Simulation summary

Si: the Si(001) surface with 2 B and 4 H added, structure 43ed55 | Our DFT code (PBEsol) | E − E_start: 0.05 eV
MgSc₃W₆N₁₂ (space group No. 149) | r²SCAN | B_0: 270 GPa
Y₃Ni₂Rh₂I (space group No. 187) | r2SCAN+rVV10 | heat of formation: -0.73 eV per atom
Cs₂GeCl₆ (space group No. 225) | r2SCAN+rVV10 | total magnetic moment per atom: 0.00 μB per atom
BaAuGa(210) surface (space group No. 198) | r²SCAN | work function φ: 2.98 eV
gallium-doped silicon grown at 1100 °C with a dopant concentration of 10^17.5 cm⁻³ | VASP (PBEsol with hybrid band edges) | log₁₀ of the hole density in cm⁻³: 17.44 | acceptor ionization energy: 0.0431 eV
RaPaN₂ (space group No. 166) | r²SCAN | crystal density: 10.52 g/cm3 | E_coh: 5.72 eV per atom | density of states at the Fermi energy: 0.445 per eV per atom
SrPt₂Ge₂ (space group No. 139) | GGA-PBE | volume per atom: 20.7 Å³/atom
Ti₂Rh(101) surface (space group No. 139) | r2SCAN+rVV10 | work function φ: 3.41 eV
BaIr₂Sn₂(100) surface (space group No. 129) | GGA-PBE | work function φ: 3.62 eV
olivine-type Ca₂SiS₄ | r²SCAN | volume per atom: 24.7 Å³/atom
Ga₅Al(BO₃)₆(101̄3) surface (space group No. 147) | r²SCAN | surface energy per unit area: 1.19 J m⁻²
DyGa₂Te₂ (space group No. 164) | r²SCAN (remark: 4f levels left out) | calculated bandgap: 0.00 eV
TiP-type ZrAs | r²SCAN | total magnetic moment per atom: 0.00 μB per atom
TaS2I2 (space group P-1) | HSE06+D3 | calculated E_g (direct): 2.20 eV | crystal density: 6.21 g/cm3 | E_hull (compound itself excluded from the hull): 19 meV/atom
ScAlTeO₆ (space group No. 149) | NEVPT2 | ⁴A2→⁴T2 transition energy of Cr³⁺: 1.53 eV | Cr(III) ⁴T1(F) vertical excitation energy: 2.43 eV
beta-GaO(OH) (space group Pmn21) | r2SCAN, of the electrons alone, at long wavelengths | optical index n: 1.909 | Δn: 0.014 [experiment: GaO(OH) (Pnma): refractive index = 1.827 (at 589 nm)]
Gd₃O₄Br (space group No. 123) | r²SCAN | crystal density: 7.20 g/cm3 | E_hull (compound itself excluded from the hull): 105 meV/atom | E_coh: 6.51 eV per atom
Cu₅Be₂In (space group No. 123) | r²SCAN | heat of formation: -0.05 eV per atom
GaP, doped with 10^19.1 cm⁻³ Be, grown at 900 °C with anion share 0.35 | HSE (33% exact exchange) defect and phase energies in mass action | solute supersaturation Δμ: -0.0700 eV
rhombohedral BaTiO₃ | HSE | calculated bandgap: 3.98 eV [experiment: BaTiO3 (P4mm): band gap = 3.3 eV (n-type)]
GdIBrCl (space group No. 36) | r2SCAN+rVV10 | heat of formation: -2.11 eV per atom
NaAlH4 (space group I41/a) | DD-RSH-CAM | calculated minimum direct energy gap less the fundamental gap with the dielectric-dependent range-separated hybrid DD-RSH-CAM: 0.16 eV
Cu₂Al₂SeS₃(001) surface (space group No. 5), against: water | band alignment (HSE06, as a correction to r2SCAN+rVV10) | CBM energy above the H⁺/H₂ level at pH 7 (HSE06): 0.77 eV | HSE06 driving force for water oxidation at pH 7: 0.95 eV | min(HER margin, OER margin) at pH = 7 (HSE06, most stable surface): 0.77 eV